U3O7F (Amm2, #38)
functional: r²SCAN+U shifted to the HSE06 gap
refractive index at 589 nm (along a): 2.26
refractive index at 589 nm (along b): 2.09
refractive index at 589 nm (along c): 2.15

Rb3UTe4 (P2/c)
functional: r²SCAN+rVV10 shifted to the HSE06 gap
refractive index at 589 nm (along b): 2.60
refractive index at 589 nm (at 30° from a): 2.45
refractive index at 589 nm (at 50° from c): 2.78

YIrF7 (P21/c)
functional: r²SCAN shifted to the HSE06 gap
refractive index at 589 nm (at 26° from a): 1.67
refractive index at 589 nm (along b): 1.72
refractive index at 589 nm (at 53° from c): 1.96

HgS2O7 (P21/c, #14)
functional: r²SCAN shifted to the HSE06 gap
refractive index at 589 nm (along b): 1.70
refractive index at 589 nm (at 43° from c): 1.70
refractive index at 589 nm (at 13° from a): 1.72

LiCa7Ge3H3 (Pnma)
functional: r²SCAN shifted to the HSE06 gap
refractive index at 589 nm (along a): 4.34
refractive index at 589 nm (along b): 3.81
refractive index at 589 nm (along c): 4.37

Mg2BiNa3O6 (C2/m, #12)
functional: r²SCAN shifted to the HSE06 gap
refractive index at 589 nm (perpendicular to the ab plane): 1.83
refractive index at 589 nm (along b): 1.92
refractive index at 589 nm (along a): 1.93

MnBi3S6 (P21/m, #11)
functional: r²SCAN shifted to the HSE06 gap
refractive index at 589 nm (nearly perpendicular to the bc plane): 3.48
refractive index at 589 nm (at 4° from c): 3.69
refractive index at 589 nm (along b): 4.07

VIn3O6 (R-3, #148)
functional: r²SCAN+U shifted to the HSE06 gap
refractive index at 589 nm (across c): 2.14
refractive index at 589 nm (along c): 2.07

ordered HgBr0.5Cl0.5 (I4mm, #107)
functional: r²SCAN+rVV10 shifted to the HSE06 gap
refractive index at 589 nm (across c): 2.19
refractive index at 589 nm (along c): 2.92

SnKCsS3 (C2/m, #12)
functional: r²SCAN+rVV10 shifted to the HSE06 gap
refractive index at 589 nm (along b): 1.99
refractive index at 589 nm (nearly perpendicular to the bc plane): 2.10
refractive index at 589 nm (at 6° from c): 2.11

Au2NaCs3P2 (Pm, #6)
functional: r²SCAN+rVV10 shifted to the HSE06 gap
refractive index at 589 nm (at 29° from c): 2.52
refractive index at 589 nm (at 45° from a): 3.48
refractive index at 589 nm (along b): 3.88

AsSF (P21/m, #11)
functional: r²SCAN+rVV10 shifted to the HSE06 gap
refractive index at 589 nm (nearly perpendicular to the bc plane): 1.89
refractive index at 589 nm (at 3° from c): 2.28
refractive index at 589 nm (along b): 2.63

BeLi4H6 (Cc, #9)
functional: r²SCAN shifted to the HSE06 gap
refractive index at 589 nm (at 19° from a): 1.73
refractive index at 589 nm (at 41° from c): 1.75
refractive index at 589 nm (along b): 1.76

Al4BaO7 (C2/c, #15)
functional: r²SCAN shifted to the HSE06 gap
refractive index at 589 nm (at 30° from a): 1.62
refractive index at 589 nm (along b): 1.64
refractive index at 589 nm (at 45° from c): 1.64

NpIn3Cl7 (Cm, #8)
functional: r²SCAN+rVV10 shifted to the HSE06 gap
refractive index at 589 nm (at 8° from a): 2.32
refractive index at 589 nm (along b): 2.34
refractive index at 589 nm (nearly perpendicular to the ab plane): 2.52

AuLaS2 (P21/m, #11)
functional: r²SCAN+rVV10 shifted to the HSE06 gap
refractive index at 589 nm (at 41° from c): 2.50
refractive index at 589 nm (at 39° from a): 2.82
refractive index at 589 nm (along b): 2.95